Compound	Symmetry	System	Theory	Remark	Result	measured
Ga2SbP2As	Imm2	on the lattice of Ga2AlP2As	HSE03	-	calculated band gap 0.00 eV	-
Pt	Fm-3m	-	GFN1-xTB (tight binding)	-	elastic constant C11 198.5 GPa; elastic constant C12 189.8 GPa; elastic constant C44 -20.74 GPa	C11 = 346.7 GPa (fcc, 298 K), C12 = 251 GPa (cubic, single crystal, 298 K), C44 = 76.5 GPa (fcc)
Si3C	R3m	-3% uniaxial strain along [0001], other dimensions held	PBEsol	-	density of states within about 0.2 eV of the Fermi level 0.210 states/eV per atom; mean Fermi velocity 7.995 10⁵ m/s	-
TiBr2	-	freestanding sheet	PBEsol	-	ionization potential 4.33 eV	-
K2TaNbO6	R3m	-	r2SCAN	doubtful	hole mass (harmonic mean over directions) 1.523 m_e	-
cubic GaAs	-	-2% biaxial strain in the (001) plane	PBEsol	-	hole mass (harmonic mean over directions) 0.069 m_e; energy relative to the unstrained cell 6.788 meV/atom; mean in-plane stress, positive in tension -2.402 GPa	unstrained GaAs (F-43m): hole mass = 0.51 m_e (density-of-states)
Mg3CuCl8	-	freestanding sheet, -0.8% biaxial strain in its plane	PBE	-	work function 6.82 eV	-
HfZr2TaMo2	Imm2	-	PBEsol	-	volume 19.0 Å³ per atom	-